Formula & Symmetry & Case & Functional & Remark & Result \\
\hline
CrB-type HfAl & Cmcm & - & DFT-r2SCAN & - & N(E) within ~0.2 eV of EF 0.514 states/eV per atom; average electron speed at the Fermi level 5.244 10⁵ m/s; direction-averaged ωp 4.744 eV; directionally averaged resistivity–mean free path product 13.06 10⁻¹⁶ Ω m² \\
AgNaSn2Br6 & R3 & at the lattice parameters of AgNaSn2Cl6 & DFT-r2SCAN & without LO-TO splitting & highest phonon wavenumber at q = 0 (without LO–TO splitting) 198 1/cm \\
ScGaAl2N4 & P-42m & - & DFT-PBEsol & - & min. optical phonon freq. at Γ (imag. as negative) 206.7 1/cm; average high-frequency dielectric constant 5.705; mean κ_lat (T = 300 K) 63.40 W/m-K; basal-plane (⊥ c) lattice thermal conductivity at T = 300 K 64.44 W/m-K; lattice contribution to the c-axis thermal conductivity at 300 K 61.32 W/m-K; mean phonon thermal conductivity κph at 300 K, excluding phonon-isotope scattering 64.90 W/m-K \\
GaAl2N3 & Imm2 & at 3 GPa & DFT-r2SCAN & - & min. optical phonon freq. at Γ (imag. as negative) 224.0 1/cm; mean κ_lat (T = 300 K) 124.6 W/m-K; mean phonon thermal conductivity κph at 300 K, excluding phonon-isotope scattering 131.2 W/m-K \\
Li2TeF6 & P-31m & - & DFT-r2SCAN & doubtful & CBM effective mass 1.68 m₀ \\
Ga4Sn2TeS & I-4 & - & DFT-PBEsol & - & cell volume per atom 27.1 Å³/atom \\
Ti3N & R-3c & - & DFT-HSE06 & - & cell volume per atom 13.6 Å³/atom \\
TiTaAlC & P-6m2 & - & HSEsol & - & N(E) within ~0.2 eV of EF 0.258 states/eV per atom \\
SnCd3SSe3 & R3m & at 0.5 gigapascals & DFT-r2SCAN & without LO-TO splitting & highest phonon wavenumber at q = 0 (without LO–TO splitting) 224 1/cm \\
Ca2ThS4 & Cmmm & - & DFT (LDA) & - & cell volume per atom 25.7 Å³/atom \\
CaAg4P2 & R-3m & - & MACE-MPA-0 (machine-learned potential) & - & shear modulus (VRH average) 18.50 GPa; Young's modulus (Voigt–Reuss–Hill average) 50.70 GPa; second-order elastic constant C11 112.3 GPa; second-order elastic constant C12 75.32 GPa; second-order elastic constant C13 36.23 GPa; second-order elastic constant C33 84.92 GPa \\
BeGePAs & Cc & - & DFT-HSE06 & - & cell volume per atom 18.5 Å³/atom \\
SrAgRhH6 & F-43m & at the lattice parameters of CaAgRhH6 & DFT-HSE06 & - & calculated min. direct gap 4.620 eV \\
La2CdO2 & Fmmm & - & DFT-r2SCAN & - & cell volume per atom 22.9 Å³/atom \\
Cs4Cu3Ag & Pmm2 & - & MACE-MPA-0 (machine-learned potential) & - & cell volume per atom 42.3 Å³/atom \\
RbZnP & P63/mmc & at the lattice parameters of KZnP & DFT-HSE06 & - & calculated min. direct gap 1.918 eV \\